Relaxed structures from a DFT study of these cases:
- W on Ga's site with added H near the interface of amorphous SiO2 on β-Ga2O3(-201)
- W on Ga's site near the interface of amorphous SiO2 on β-Ga2O3(-201)

They can include metastable forms and reference structures, such as a clean host or a free molecule. Learned potentials proposed many of the starting structures, and made any amorphous part.

A periodic cell (Ga59HO156Si33W, charge +1, net moment 1 μB), relaxed in r2SCAN:
250
Lattice="10.5862 0 0 0.3246 10.5813 0 0 0 27.0751" pbc="T T T"
Ga 4.111 6.854 0.304
Ga 8.008 0.614 0.371
Ga 10.282 2.908 0.635
Ga 1.775 4.783 0.686
O 9.798 1.126 0.839
O 3.528 5.186 0.858
O 5.837 7.191 0.903
O 8.066 9.415 0.899
O 1.441 3.051 1.131
O 8.979 6.547 1.052
O 2.08 0.349 1.223
Ga 6.392 8.857 1.309
O 10.773 8.902 1.264
O 6.965 1.657 1.425
O 3.051 8.02 1.385
O 4.135 2.402 1.482
O 6.315 4.496 1.466
O 5.154 10.132 1.52
O 9.096 3.871 1.589
O 0.853 5.993 1.696
Ga 4.576 4.111 2.218
Ga 0.17 0.1 2.273
Ga 5.335 1.232 2.338
Ga 7.463 3.257 2.308
Ga 6.606 6.126 2.329
Ga 9.052 8.479 2.271
Ga 2.493 2.116 2.408
Ga 1.494 7.566 2.424
Ga 3.541 9.629 2.406
Ga 9.714 5.478 2.534
O 7.218 8.015 2.977
O 0.807 1.54 3.323
O 1.724 9.333 3.326
O 9.544 10.073 3.268
O 3.005 3.695 3.416
O 5.104 5.697 3.399
O 10.06 7.305 3.417
O 3.506 0.761 3.458
O 5.804 2.891 3.464
O 7.977 5.332 3.459
O 6.376 0.123 3.652
O 8.543 2.308 3.678
O 4.547 8.565 3.683
O 0.145 4.409 3.756
O 2.331 6.562 3.8
Ga 8.05 0.625 4.163
Ga 10.248 2.705 4.197
Ga 1.865 4.839 4.233
Ga 4.061 6.893 4.255
Ga 6.212 9.059 4.251
Ga 1.561 9.44 5.21
Ga 3.431 0.955 5.294
Ga 5.62 3.091 5.264
Ga 7.805 5.233 5.295
Ga 9.962 7.335 5.279
O 5.106 1.426 5.892
O 7.293 3.577 5.904
O 9.481 5.677 5.922
O 1.047 7.797 5.87
O 3.229 9.864 5.858
O 0.076 0.056 6.009
O 8.747 8.521 5.997
O 7.904 0.738 6.052
O 2.278 2.166 6.067
O 10.112 2.839 6.079
O 4.472 4.262 6.098
O 1.712 4.938 6.107
O 6.617 6.416 6.051
O 3.88 7.042 6.107
O 6.034 9.17 6.083
Ga 9.41 10.061 7.017
Ga 6.117 0.374 7.109
Ga 0.723 1.583 7.062
Ga 8.325 2.476 7.079
Ga 2.922 3.676 7.108
Ga 10.534 4.564 7.107
Ga 5.086 5.793 7.097
Ga 2.114 6.682 7.07
Ga 7.232 7.935 7.098
Ga 4.261 8.815 7.091
O 9.529 1.241 8.078
O 1.136 3.335 8.148
O 3.32 5.431 8.124
O 0.576 6.094 8.143
O 5.471 7.551 8.092
O 2.721 8.212 8.116
O 7.636 9.701 8.069
O 4.89 10.352 8.141
O 6.803 1.882 8.204
O 8.975 3.965 8.198
O 10.421 8.979 8.246
O 1.727 0.527 8.316
O 3.932 2.622 8.39
O 6.083 4.758 8.413
O 8.257 6.844 8.351
Ga 9.975 7.296 8.815
Ga 1.535 9.423 8.794
Ga 7.793 5.154 8.94
Ga 3.405 0.95 8.984
Ga 5.609 3.06 8.987
Ga 9.379 1.381 9.912
Ga 5.258 7.738 9.909
Ga 7.417 9.945 9.91
Ga 1 3.445 10.011
Ga 3.162 5.537 9.954
O 6.934 8.247 10.44
O 9.154 10.298 10.396
O 0.431 1.816 10.599
O 2.662 3.91 10.629
O 4.784 6.083 10.642
O 1.345 9.499 10.643
O 9.937 7.398 10.692
O 4.18 8.945 10.708
O 3.163 1.155 10.808
O 7.604 5.036 10.841
O 2.078 6.804 10.751
O 5.971 0.419 10.861
O 5.53 3.199 10.864
O 10.401 4.614 10.9
O 8.34 2.277 11.282
W 8.028 7.014 11.563
Ga 10.268 9.246 11.551
Ga 0.581 6.18 11.691
Ga 2.623 8.453 11.677
Ga 1.53 0.741 11.912
Ga 5.785 4.819 11.859
Ga 3.584 2.802 12.013
Ga 8.866 4.065 11.95
H 4.183 6.742 12.037
Ga 4.687 10.446 11.992
Ga 6.423 1.849 12.063
O 8.758 8.708 12.49
O 10.437 0.178 12.649
O 6.395 6.388 12.686
O 2.95 9.988 12.715
O 0.814 7.862 12.815
Ga 9.158 1.392 12.933
O 4.752 1.562 12.852
O 1.968 2.317 12.947
O 4.213 4.416 12.902
O 3.792 7.165 12.862
O 1.476 5.15 13.023
O 9.054 5.853 12.951
O 6.932 3.606 13.212
O 5.756 9.341 13.208
O 7.51 0.755 13.375
O 9.724 3.082 13.363
Ga 7.541 9.528 13.542
Ga 3.119 5.638 13.744
Ga 0.876 3.536 13.755
Ga 5.583 7.619 13.826
Si 8.47 6.516 14.411
Si 0.624 7.872 14.443
O 7.446 7.816 14.556
Si 6.98 3.819 14.861
O 1.752 6.838 15.031
O 9.848 7.173 14.997
O 0.894 9.362 14.951
O 7.806 5.216 15.145
O 4.715 7.259 15.357
O 7.659 2.512 15.546
O 0.745 4.207 15.458
O 9.241 0.335 15.627
O 5.504 3.958 15.56
O 3.153 5.122 15.717
Si 1.509 5.5 15.987
Si 0.479 10.408 16.111
O 1.118 1.126 16.304
Si 8.09 1.216 16.406
O 3.221 2.739 16.433
Si 4.179 4.03 16.466
Si 4.774 8.014 16.762
O 6.829 0.305 16.876
O 3.828 9.348 16.86
O 6.31 8.453 17.11
Si 2.087 1.98 17.314
O 0.925 6.004 17.369
O 0.513 9.507 17.439
O 8.883 1.672 17.726
O 4.453 4.507 17.989
O 4.188 7.071 17.953
Si 6.711 9.752 17.99
O 2.972 1.031 18.25
O 8.086 4.125 18.157
O 1.265 2.954 18.319
Si 3.765 10.087 18.32
O 9.098 6.425 18.672
Si 4.838 5.876 18.819
O 6.438 6.105 18.767
Si 10.716 6.281 18.765
O 5.329 10.095 18.821
Si 8.418 2.709 18.86
Si 0.964 9.193 18.965
O 7.958 9.483 18.998
Si 7.867 5.447 19.075
O 2.555 9.408 19.18
O 0.699 7.654 19.343
O 7.033 2.202 19.539
Si 0.586 3.438 19.727
O 0.495 5.05 19.72
O 10.509 10.105 19.819
O 9.682 2.817 19.857
O 4.284 5.912 20.332
Si 8.963 9.784 20.253
O 7.86 4.967 20.617
Si 6.904 1.559 21.035
O 8.056 0.445 21.079
O 1.382 3.063 21.055
O 5.45 0.894 21.253
O 9.074 8.554 21.3
O 3.284 10.304 21.717
Si 4.369 5.599 21.943
Si 7.274 4.353 22.008
O 7.304 2.734 22.065
Si 4.11 0.832 22.159
O 3.522 2.317 22.182
O 5.71 4.724 22.158
Si 2.313 3.352 22.342
O 3.001 4.814 22.336
O 0.862 8.809 22.527
Si 9.801 8.67 22.757
Si 2.143 9.793 22.818
O 4.502 6.887 22.919
O 8.25 4.933 23.147
O 1.172 0.599 23.306
O 9.256 10.026 23.482
O 9.301 7.361 23.571
O 4.546 0.516 23.681
O 1.444 3.114 23.715
O 3.051 9.199 24.013
Si 8.256 6.227 24.121
O 6.718 6.641 24.256
Si 0.905 1.739 24.395
Si 5.209 7.188 24.382
Si 4.392 9.901 24.639
O 9.911 1.618 24.744
O 5.515 8.768 24.656
Si 8.984 0.256 24.88
O 8.718 5.796 25.593
O 4.267 6.678 25.58
O 7.667 0.731 25.659
O 1.656 1.447 25.819
O 9.922 9.707 25.895
O 4.074 10.488 26.116
O 0.232 7.238 26.302
O 1.8 9.389 26.33
Si 2.253 0.185 26.662
O 10.72 4.644 26.709
Si 0.368 8.791 26.683
Si 9.787 6.047 26.753

A periodic cell (Ga59HO156Si33W, charge +2), relaxed in r2SCAN:
250
Lattice="10.5862 0 0 0.3246 10.5813 0 0 0 27.0751" pbc="T T T"
Ga 4.093 6.823 0.294
Ga 7.992 0.598 0.36
Ga 10.259 2.897 0.631
Ga 1.754 4.764 0.688
O 9.773 1.117 0.848
O 3.503 5.167 0.875
O 5.813 7.172 0.901
O 8.049 9.4 0.893
O 8.972 6.553 1.065
O 2.064 0.336 1.227
O 1.41 3.04 1.153
Ga 6.373 8.84 1.278
O 10.768 8.889 1.27
O 6.944 1.639 1.417
O 3.033 7.994 1.386
O 4.106 2.387 1.484
O 6.288 4.485 1.468
O 5.135 10.111 1.521
O 9.071 3.861 1.585
O 0.834 5.967 1.713
Ga 4.55 4.095 2.217
Ga 0.142 0.087 2.273
Ga 5.313 1.217 2.322
Ga 7.438 3.242 2.295
Ga 6.576 6.115 2.332
Ga 9.03 8.454 2.259
Ga 2.466 2.099 2.412
Ga 1.469 7.553 2.419
Ga 3.513 9.613 2.393
Ga 9.689 5.46 2.536
O 7.189 8.004 2.972
O 0.781 1.516 3.341
O 1.7 9.317 3.333
O 9.518 10.052 3.268
O 2.98 3.674 3.436
O 5.075 5.683 3.405
O 10.037 7.29 3.423
O 3.477 0.745 3.457
O 5.779 2.88 3.456
O 7.951 5.32 3.458
O 6.34 0.127 3.659
O 8.509 2.296 3.684
O 4.504 8.562 3.695
O 10.692 4.391 3.767
O 2.29 6.558 3.818
Ga 8.023 0.608 4.152
Ga 10.216 2.684 4.198
Ga 1.827 4.828 4.22
Ga 4.027 6.884 4.243
Ga 6.178 9.054 4.222
Ga 5.583 3.083 5.247
Ga 1.536 9.428 5.206
Ga 3.385 0.956 5.281
Ga 7.774 5.206 5.286
Ga 9.938 7.318 5.274
O 5.055 1.428 5.9
O 7.252 3.559 5.918
O 9.446 5.665 5.925
O 1.01 7.798 5.902
O 3.191 9.87 5.884
O 0.052 0.035 6.03
O 6.577 6.405 6.016
O 8.733 8.516 5.992
O 7.874 0.709 6.054
O 2.227 2.151 6.08
O 10.063 2.818 6.088
O 4.435 4.252 6.094
O 1.651 4.936 6.104
O 3.843 7.047 6.105
O 6.01 9.172 6.068
Ga 7.213 7.907 7.041
Ga 9.401 10.042 7.016
Ga 6.088 0.352 7.066
Ga 0.672 1.571 7.077
Ga 8.299 2.451 7.079
Ga 2.864 3.682 7.08
Ga 10.487 4.559 7.11
Ga 5.045 5.794 7.065
Ga 2.071 6.679 7.07
Ga 4.232 8.81 7.078
O 9.479 1.217 8.105
O 1.074 3.324 8.149
O 3.253 5.426 8.093
O 5.458 7.568 8.066
O 7.605 9.661 8.058
O 6.756 1.831 8.195
O 8.936 3.953 8.214
O 0.54 6.083 8.2
O 2.714 8.197 8.158
O 4.882 10.34 8.172
O 1.676 0.506 8.339
O 8.252 6.817 8.271
O 10.382 8.954 8.296
O 3.874 2.633 8.368
O 6.078 4.762 8.359
Ga 1.502 9.397 8.824
Ga 3.36 0.955 8.931
Ga 5.576 3.07 8.861
Ga 7.769 5.174 8.921
Ga 9.914 7.277 8.865
Ga 3.018 5.568 9.911
Ga 5.205 7.711 9.866
Ga 7.479 9.815 9.86
Ga 9.292 1.403 9.952
Ga 0.904 3.448 10.001
O 7.073 7.973 10.288
O 4.714 6.032 10.418
O 9.162 10.269 10.409
O 0.378 1.805 10.595
O 2.573 3.92 10.597
O 5.523 3.205 10.749
O 1.34 9.451 10.688
O 3.171 1.139 10.779
O 7.601 5.325 10.85
O 1.976 6.824 10.782
O 9.692 7.348 10.778
O 4.276 8.925 10.818
O 10.314 4.605 10.937
O 8.153 2.464 11.009
O 6.206 0.09 11.197
Ga 5.59 4.869 11.616
Ga 10.271 9.235 11.584
Ga 0.458 6.205 11.7
Ga 2.693 8.386 11.757
Ga 1.441 0.746 11.869
Ga 3.52 2.805 11.943
Ga 8.758 4.02 11.907
W 7.742 7.186 11.925
Ga 6.502 2.009 11.993
Ga 4.562 10.511 12.059
H 6.584 8.315 12.191
O 8.648 8.823 12.492
O 6.145 6.365 12.551
O 10.379 0.18 12.673
O 4.804 1.634 12.736
O 2.861 10.032 12.71
O 4.164 4.413 12.782
O 1.937 2.317 12.912
O 0.61 7.878 12.862
Ga 7.215 9.93 12.942
O 1.406 5.193 12.999
O 8.955 5.946 12.989
O 3.625 7.32 13.068
O 6.997 3.705 13.161
O 9.702 3.056 13.33
O 7.525 0.977 13.354
O 5.539 9.521 13.501
Ga 9.291 1.284 13.568
Ga 3.094 5.677 13.587
Ga 0.857 3.566 13.704
Ga 5.312 7.711 13.83
O 7.38 7.555 14.095
Si 8.48 6.447 14.531
Si 0.526 7.909 14.499
Si 6.97 3.838 14.825
O 0.848 9.41 14.96
O 1.62 6.879 15.075
O 9.732 7.269 15.128
O 7.875 5.146 15.247
O 5.483 4.009 15.448
O 0.711 4.211 15.412
O 9.353 0.589 15.491
O 7.617 2.528 15.533
O 4.898 7.156 15.479
O 3.128 5.172 15.592
Si 1.491 5.497 15.949
Si 0.549 10.489 16.113
O 1.227 1.155 16.299
Si 8.113 1.289 16.423
O 3.24 2.832 16.39
Si 4.178 4.135 16.383
Si 4.902 8.02 16.811
O 3.959 9.364 16.815
O 6.944 0.291 16.882
O 6.454 8.449 17.111
Si 2.188 2.028 17.317
O 0.961 5.905 17.383
O 0.423 9.627 17.446
O 8.971 1.714 17.698
O 4.476 4.617 17.895
Si 6.812 9.746 18.01
O 4.283 7.179 18.058
O 3.147 1.086 18.179
O 8.137 4.117 18.187
O 1.342 2.948 18.342
Si 3.857 10.119 18.269
O 9.158 6.409 18.708
Si 4.887 5.906 18.841
O 6.493 6.092 18.799
Si 0.193 6.267 18.774
O 5.412 10.083 18.807
Si 8.496 2.708 18.886
Si 0.985 9.242 18.939
O 8.047 9.484 19.018
Si 7.921 5.437 19.115
O 2.575 9.502 19.072
O 0.768 7.681 19.246
O 7.122 2.146 19.535
Si 0.667 3.446 19.753
O 0.573 5.061 19.76
O 9.765 2.812 19.867
O 10.564 10.109 19.87
O 4.314 5.866 20.343
Si 9.019 9.769 20.301
O 7.911 4.944 20.648
Si 6.936 1.534 21.044
O 8.073 0.406 21.131
O 1.469 3.039 21.063
O 5.458 0.909 21.224
O 9.133 8.515 21.313
O 3.304 10.296 21.724
Si 7.306 4.332 22.035
Si 4.401 5.582 21.964
O 7.33 2.713 22.066
Si 4.149 0.804 22.175
O 5.746 4.713 22.176
O 3.559 2.285 22.287
Si 2.354 3.333 22.385
O 3.04 4.794 22.369
O 0.899 8.782 22.552
Si 9.842 8.631 22.781
Si 2.172 9.779 22.836
O 4.526 6.881 22.927
O 8.277 4.898 23.182
O 1.197 0.58 23.332
O 9.278 9.983 23.494
O 9.336 7.322 23.587
O 4.648 0.425 23.662
O 1.436 3.107 23.726
O 3.087 9.183 24.023
Si 8.27 6.206 24.136
O 6.735 6.635 24.241
Si 0.895 1.731 24.401
Si 5.219 7.152 24.406
O 9.898 1.603 24.727
Si 4.422 9.879 24.663
O 5.51 8.718 24.775
Si 8.984 0.236 24.879
O 7.659 0.707 25.648
O 8.701 5.795 25.622
O 4.27 6.591 25.578
O 1.619 1.453 25.843
O 9.926 9.706 25.914
O 4.066 10.531 26.106
O 0.236 7.227 26.316
O 1.809 9.38 26.331
Si 2.243 0.19 26.661
O 10.706 4.633 26.716
Si 0.375 8.783 26.688
Si 9.782 6.044 26.767

A periodic cell (Ga59HO156Si33W, charge +2), relaxed in r2SCAN:
250
Lattice="10.5862 0 0 0.3246 10.5813 0 0 0 27.0751" pbc="T T T"
Ga 4.109 6.809 0.297
Ga 8.006 0.57 0.368
Ga 10.272 2.871 0.626
Ga 1.77 4.742 0.681
O 9.789 1.09 0.848
O 3.522 5.145 0.86
O 5.831 7.143 0.908
O 8.068 9.371 0.897
O 1.425 3.018 1.143
O 8.99 6.522 1.063
O 2.07 0.322 1.228
Ga 6.393 8.81 1.285
O 10.778 8.866 1.269
O 6.96 1.61 1.424
O 3.045 7.973 1.385
O 4.124 2.361 1.48
O 6.31 4.456 1.471
O 5.153 10.081 1.517
O 9.092 3.829 1.596
O 0.855 5.936 1.719
Ga 4.568 4.068 2.213
Ga 0.16 0.06 2.274
Ga 5.327 1.187 2.323
Ga 7.456 3.21 2.302
Ga 6.598 6.084 2.337
Ga 9.052 8.425 2.262
Ga 2.481 2.074 2.405
Ga 1.491 7.522 2.421
Ga 3.534 9.583 2.392
Ga 9.711 5.429 2.536
O 7.214 7.969 2.975
O 0.8 1.493 3.337
O 1.72 9.285 3.329
O 9.539 10.02 3.273
O 3.5 0.712 3.445
O 2.995 3.65 3.423
O 5.1 5.651 3.411
O 10.057 7.257 3.427
O 5.796 2.847 3.455
O 7.974 5.29 3.465
O 6.362 0.087 3.657
O 8.529 2.261 3.688
O 4.529 8.525 3.69
O 10.709 4.37 3.788
O 2.317 6.527 3.82
Ga 8.043 0.573 4.156
Ga 10.235 2.655 4.199
Ga 1.852 4.798 4.227
Ga 6.201 9.016 4.226
Ga 4.052 6.849 4.252
Ga 1.562 9.375 5.204
Ga 3.422 0.898 5.272
Ga 5.613 3.034 5.251
Ga 7.805 5.157 5.291
Ga 9.971 7.266 5.28
O 5.092 1.374 5.884
O 7.285 3.507 5.908
O 1.043 7.745 5.899
O 3.222 9.813 5.863
O 9.46 5.63 5.961
O 8.769 8.444 6.037
O 0.4 10.566 6.021
O 7.903 0.653 6.059
O 2.268 2.1 6.058
O 10.092 2.77 6.094
O 4.464 4.207 6.09
O 1.695 4.892 6.116
O 6.628 6.343 6.071
O 3.886 6.992 6.117
O 6.045 9.107 6.07
Ga 9.43 9.992 7.021
Ga 6.117 0.307 7.066
Ga 0.716 1.512 7.05
Ga 8.32 2.408 7.09
Ga 2.911 3.621 7.075
Ga 10.519 4.507 7.118
Ga 5.078 5.73 7.083
Ga 2.102 6.626 7.091
Ga 7.237 7.863 7.075
Ga 4.258 8.757 7.074
O 9.51 1.16 8.112
O 1.139 3.253 8.118
O 3.305 5.378 8.133
O 5.494 7.508 8.099
O 2.732 8.15 8.134
O 7.628 9.601 8.075
O 4.898 10.289 8.12
O 6.786 1.799 8.179
O 8.952 3.922 8.2
O 0.545 6.047 8.172
O 1.712 0.457 8.322
O 10.414 8.923 8.306
O 3.919 2.576 8.368
O 6.091 4.693 8.382
O 8.191 6.848 8.475
Ga 9.941 7.244 8.849
Ga 1.545 9.351 8.831
Ga 3.404 0.893 8.919
Ga 5.608 3.001 8.935
Ga 7.776 5.115 8.932
Ga 5.178 7.619 9.879
Ga 7.437 9.87 9.859
Ga 9.361 1.274 9.958
Ga 1.054 3.297 9.959
Ga 3.164 5.466 9.971
O 9.132 10.18 10.462
O 0.433 1.706 10.604
O 2.676 3.828 10.627
O 4.839 5.954 10.552
O 6.862 8.176 10.716
O 4.164 8.881 10.659
O 1.343 9.402 10.685
O 5.985 0.34 10.784
O 3.166 1.11 10.756
O 5.562 3.181 10.811
O 10.44 4.474 10.758
O 2.055 6.728 10.762
O 9.812 7.309 10.768
O 7.635 5.152 10.882
O 8.216 2.294 11.067
H 6.408 8.61 11.507
Ga 0.563 6.043 11.64
Ga 10.271 9.158 11.592
Ga 2.676 8.344 11.734
Ga 8.939 3.856 11.783
Ga 5.771 4.817 11.804
Ga 1.493 0.677 11.905
Ga 6.483 1.819 11.906
Ga 4.625 10.482 11.854
Ga 3.6 2.764 11.999
W 8.164 6.831 12.061
O 8.616 8.631 12.573
O 10.391 0.105 12.671
O 9.369 5.621 12.693
O 6.387 6.5 12.715
O 2.963 9.976 12.685
O 4.825 1.535 12.765
O 0.681 7.881 12.83
O 1.985 2.257 12.937
O 4.241 4.386 12.857
O 5.758 9.268 12.911
O 1.475 5.091 12.99
O 3.635 7.251 13.02
O 6.959 3.75 13.166
O 9.749 2.96 13.298
O 7.503 0.769 13.363
Ga 9.265 1.218 13.507
Ga 3.12 5.625 13.608
Ga 7.397 9.625 13.649
Ga 0.891 3.489 13.737
Ga 5.239 7.738 13.81
Si 0.51 7.946 14.457
Si 8.179 6.9 14.553
Si 6.951 3.988 14.804
O 7.179 8.179 14.798
O 1.537 6.863 15.049
O 9.652 7.411 15.006
O 0.854 9.438 14.963
O 7.705 5.438 15.111
O 0.718 4.171 15.426
O 9.313 0.615 15.477
O 7.659 2.675 15.496
O 5.479 4.083 15.503
O 4.743 7.323 15.477
O 3.098 5.208 15.615
Si 1.437 5.502 15.941
Si 0.53 10.535 16.096
O 1.176 1.233 16.261
Si 8.088 1.394 16.383
O 3.231 2.857 16.402
Si 4.153 4.175 16.41
O 6.905 0.377 16.821
Si 4.796 8.118 16.854
O 3.873 9.473 16.871
O 6.325 8.544 17.233
Si 2.108 2.114 17.304
O 0.868 5.936 17.355
O 0.425 9.707 17.447
O 8.928 1.79 17.677
O 4.416 4.657 17.927
Si 6.744 9.885 18.02
O 4.181 7.219 18.059
O 2.99 1.174 18.243
O 8.06 4.176 18.176
O 1.263 3.065 18.301
Si 3.787 10.234 18.321
Si 10.709 6.329 18.749
O 9.088 6.474 18.686
Si 4.819 5.965 18.848
O 6.423 6.16 18.785
O 5.356 10.29 18.809
Si 8.444 2.771 18.873
Si 0.956 9.302 18.945
O 7.993 9.622 19.015
Si 7.851 5.504 19.098
O 2.544 9.547 19.132
O 0.715 7.739 19.209
O 7.087 2.179 19.532
Si 0.61 3.529 19.737
O 0.504 5.142 19.758
O 9.712 2.885 19.853
O 10.529 10.172 19.863
Si 8.985 9.842 20.299
O 4.267 5.922 20.356
O 7.851 5.012 20.631
O 1.419 3.117 21.042
Si 6.918 1.584 21.052
O 8.069 0.473 21.157
O 5.455 0.938 21.255
O 9.103 8.57 21.291
O 3.304 10.32 21.72
Si 7.272 4.389 22.023
Si 4.365 5.623 21.972
O 7.308 2.774 22.058
Si 4.124 0.85 22.175
O 3.519 2.327 22.221
O 5.71 4.753 22.179
Si 2.317 3.372 22.366
O 3.006 4.834 22.38
O 0.891 8.806 22.517
Si 9.832 8.663 22.754
Si 2.161 9.802 22.82
O 4.51 6.921 22.931
O 8.261 4.943 23.158
O 1.175 0.603 23.306
O 9.282 10.008 23.487
O 9.335 7.351 23.562
O 4.584 0.509 23.684
O 1.421 3.119 23.718
O 3.067 9.217 24.02
Si 8.271 6.241 24.124
O 6.738 6.675 24.244
Si 0.893 1.738 24.397
Si 5.222 7.197 24.397
O 5.514 8.771 24.718
Si 4.405 9.915 24.655
O 9.902 1.605 24.752
Si 8.99 0.232 24.887
O 8.718 5.809 25.601
O 4.284 6.642 25.578
O 7.665 0.694 25.659
O 1.636 1.445 25.828
O 9.929 9.682 25.903
O 4.071 10.52 26.122
O 0.255 7.21 26.317
O 1.81 9.375 26.332
Si 2.245 0.183 26.662
O 10.712 4.615 26.711
Si 0.381 8.767 26.685
Si 9.794 6.028 26.757
